Calculated properties

Rb3YAc2Te6 (#12) was studied in r2SCAN+rVV10, where its Bader volume averaged over Rb sites equals 30.4 Å^3, its Bader volume averaged over Y sites equals 17.1 Å^3, its Bader volume averaged over Ac sites equals 27.7 Å^3 and its Bader volume averaged over Te sites equals 54.6 Å^3.
Mg6In5Al (#71) was studied in DFT-r2SCAN, where its Bader volume averaged over Mg sites equals 7.9 Å^3, its Bader volume averaged over In sites equals 37.0 Å^3 and its Bader volume averaged over Al sites equals 31.8 Å^3.
C2H3KN4O4 (#14) was studied in r2SCAN+rVV10, where its Bader volume averaged over K sites equals 19.6 Å^3, its Bader volume averaged over C sites equals 6.0 Å^3, its Bader volume averaged over O sites equals 14.9 Å^3, its Bader volume averaged over N sites equals 11.8 Å^3 and its Bader volume averaged over H sites equals 3.2 Å^3.
V3Cr4Mn (P4/mmm) was studied in DFT-r2SCAN, where its Bader volume averaged over V sites equals 11.6 Å^3, its Bader volume averaged over Cr sites equals 13.8 Å^3 and its Bader volume averaged over Mn sites equals 13.7 Å^3.
Li4Mn3HfS8 (#166) was studied in DFT-r2SCAN, where its Bader volume averaged over Li sites equals 3.7 Å^3, its Bader volume averaged over Mn sites equals 10.4 Å^3, its Bader volume averaged over Hf sites equals 11.9 Å^3 and its Bader volume averaged over S sites equals 26.7 Å^3.
Within DFT-r2SCAN, SrCuAu4In2 (#166) is found to have a Bader volume averaged over Sr sites of 19.8 Å^3, a Bader volume averaged over Cu sites of 12.0 Å^3, a Bader volume averaged over Au sites of 25.3 Å^3 and a Bader volume averaged over In sites of 19.1 Å^3.
Hg3ZrS2Cl6 (#14) was studied in r2SCAN+rVV10, where its Bader volume averaged over Hg sites equals 23.1 Å^3, its Bader volume averaged over Zr sites equals 11.6 Å^3, its Bader volume averaged over S sites equals 24.8 Å^3 and its Bader volume averaged over Cl sites equals 29.6 Å^3.
SrZnIn (#187) was studied in DFT-r2SCAN, where its Bader volume averaged over Sr sites equals 20.6 Å^3, its Bader volume averaged over Zn sites equals 26.7 Å^3 and its Bader volume averaged over In sites equals 34.9 Å^3.
Zr3Ni2IrZn3 (P-62m) was studied in DFT-r2SCAN, where its Bader volume averaged over Zr sites equals 14.1 Å^3, its Bader volume averaged over Ni sites equals 17.6 Å^3, its Bader volume averaged over Ir sites equals 21.6 Å^3 and its Bader volume averaged over Zn sites equals 14.6 Å^3.
Within r2SCAN+U, Na14Mn2O9 (#147) is found to have a Bader volume averaged over Na sites of 9.2 Å^3, a Bader volume averaged over Mn sites of 14.0 Å^3 and a Bader volume averaged over O sites of 21.8 Å^3.
Rb3PbGe2Cl9 (#164) was studied in r2SCAN+rVV10, where its Bader volume averaged over Rb sites equals 31.7 Å^3, its Bader volume averaged over Pb sites equals 22.6 Å^3, its Bader volume averaged over Ge sites equals 15.2 Å^3 and its Bader volume averaged over Cl sites equals 33.8 Å^3.
Ba4SrAu2O8 (#139) was studied in DFT-r2SCAN, where its Bader volume averaged over Ba sites equals 22.4 Å^3, its Bader volume averaged over Sr sites equals 17.3 Å^3, its Bader volume averaged over Au sites equals 17.8 Å^3 and its Bader volume averaged over O sites equals 14.1 Å^3.
Within DFT-r2SCAN, Sr2AgAu (#38) is found to have a Bader volume averaged over Sr sites of 22.2 Å^3, a Bader volume averaged over Ag sites of 37.0 Å^3 and a Bader volume averaged over Au sites of 40.2 Å^3.
C16H14BrNO4 (#4) was studied in r2SCAN+rVV10, where its Bader volume averaged over C sites equals 9.0 Å^3, its Bader volume averaged over H sites equals 6.2 Å^3, its Bader volume averaged over O sites equals 15.1 Å^3, its Bader volume averaged over N sites equals 10.3 Å^3 and its Bader volume averaged over Br sites equals 36.1 Å^3.
Within DFT-r2SCAN, CsRa2Nb3O10 (#123) is found to have a Bader volume averaged over Cs sites of 34.9 Å^3, a Bader volume averaged over Ra sites of 23.6 Å^3, a Bader volume averaged over Nb sites of 9.7 Å^3 and a Bader volume averaged over O sites of 14.6 Å^3.
Within DFT-r2SCAN, CaIrInGa (#12) is found to have a Bader volume averaged over Ca sites of 14.0 Å^3, a Bader volume averaged over Ir sites of 26.9 Å^3, a Bader volume averaged over In sites of 24.0 Å^3 and a Bader volume averaged over Ga sites of 18.7 Å^3.